First-principles data

| Compound | Case | Method | Remark | Result |
|---|---|---|---|---|
| Si-terminated bare CoSi2(111) surface (outermost trilayer Si-Co-Si) | surface Co atom (bonded to 7 Si, and to C of the adsorbate; 0.5 Å below the adsorbate-free surface's top heavy atom) beside reacted CF2 (split into CF (on Co and Si) and F (on Si)), coverage 0.91 per nm² | r²SCAN ΔSCF on r²SCAN+rVV10 geometries | its lab check passed, but had no case like this; other products may be lower | Co 2p3/2 CLS relative to the substrate component -0.22 eV; Co 2p3/2 CLS in the initial-state approximation, relative to the substrate peak -0.01 eV; final-state contribution to the Co 2p3/2 core-level shift relative to the substrate peak -0.21 eV |
| bare (0001)-oriented cobalt surface | surface Co atom (bonded to 9 Co, and to S of the adsorbate; 0.1 Å above the adsorbate-free surface's top heavy atom) beside reacted H2S (split into S (on Co) and 2 × H (on Co)), coverage 1.19 per nm² | r²SCAN ΔSCF on r²SCAN+rVV10 geometries | other products may be lower; about the mean of a spin-split line | Co 2p3/2 CLS relative to the substrate component -0.02 eV; Co 2p3/2 CLS in the initial-state approximation, relative to the substrate peak -0.01 eV; final-state contribution to the Co 2p3/2 core-level shift relative to the substrate peak -0.01 eV |
| Si(100)-(2×1), with one H on each dimer atom | Co atom (in C3CoNO4; bonded to 3 C and N) of reacted Co(CO)3(NO) (inserted into a surface Si-Si bond), coverage 0.85 per nm² | PBEsol ΔSCF on r²SCAN+rVV10 geometries | not checked against measurements; other products may be lower; less sure, as electrons probably drifted into a level that the hole pulls down; less sure for a transition metal in a compound | ΔBE(Co 2p3/2) vs. Co bonded to N and 3 C in Co(CO)3(NO)(g) -2.56 eV |
| bare (0001)-oriented ruthenium surface | Co atom (in C5H5Co; bonded to 5 C, and to 3 Ru of the surface) of the adsorbed product of the step Co(C5H5)(CO)* → Co(C5H5)* + CO* (earlier: CoCp(CO)2 dissociates at its bond to CO), coverage 0.99 per nm² | r²SCAN ΔSCF on r²SCAN+rVV10 geometries | not checked against measurements; not fully relaxed in its magnetic state; may be in another magnetic state; the product may have lower forms; less sure for a transition metal in a compound | core-level Co 2p3/2 binding-energy shift (relative to Co bonded to 7 C in gaseous CoCp(CO)2, after adding the adsorbate-free surface's work function) -3.00 eV; initial-state part of the Co 2p3/2 shift (relative to Co bonded to 7 C in gaseous CoCp(CO)2, after adding the adsorbate-free surface's work function) 0.41 eV; final-state (screening) part of the Co 2p3/2 shift (relative to Co bonded to 7 C in gaseous CoCp(CO)2, after adding the adsorbate-free surface's work function) -3.41 eV |
| p(2×2)-O/Ir(111) (0.25 ML, fcc hollow) | Co atom (bonded to H, 5 C and Co) of intact adsorbed dicobalt hexacarbonyl tert-butylacetylene, coverage 0.98 per nm² | r²SCAN ΔSCF on r²SCAN+rVV10 geometries | not checked against measurements; at best metastable, as a reacted form is lower; less sure for a transition metal in a compound | core-level Co 2p3/2 binding-energy shift (relative to Co bonded to 5 C and Co in gaseous CCTBA, after adding the adsorbate-free surface's work function) -0.78 eV; initial-state part of the Co 2p3/2 shift (relative to Co bonded to 5 C and Co in gaseous CCTBA, after adding the adsorbate-free surface's work function) 1.40 eV; final-state (screening) part of the Co 2p3/2 shift (relative to Co bonded to 5 C and Co in gaseous CCTBA, after adding the adsorbate-free surface's work function) -2.18 eV |
| bare Rh(111) | Co atom (bonded to 7 C, and to Rh of the surface) of intact adsorbed CoCp(CO)2, coverage 1.01 per nm² | r²SCAN ΔSCF on r²SCAN+rVV10 geometries | not checked against measurements; at best metastable, as a reacted form is lower; less sure for a transition metal in a compound | core-level Co 2p3/2 binding-energy shift (relative to Co bonded to 7 C in gaseous CoCp(CO)2, after adding the adsorbate-free surface's work function) -2.61 eV; initial-state part of the Co 2p3/2 shift (relative to Co bonded to 7 C in gaseous CoCp(CO)2, after adding the adsorbate-free surface's work function) 0.74 eV; final-state (screening) part of the Co 2p3/2 shift (relative to Co bonded to 7 C in gaseous CoCp(CO)2, after adding the adsorbate-free surface's work function) -3.35 eV |